## a-InGaZnO4, O atom (bonded to 1 In, 1 Ga and 2 Zn; 3.05 Å from the defect) at interstitial H (charge -1; as H on metal; nearest metals Zn at 1.6 Å, Zn at 1.8 Å, Ga at 2.6 Å, Zn at 2.7 Å and In at 3.2 Å)
r2SCAN results
remark: not checked against measurements; a learned potential made the glass; usually not the lowest form at this charge; without the cell's charged background, about 0.2 eV higher per unit of positive charge; with the core hole its sign may differ
initial-state contribution to the O 1s binding energy shift from the average over O atoms in the defect-free film: 0.03 eV
O 1s BE shift (initial state only, same atom, defective minus pristine): 0.01 eV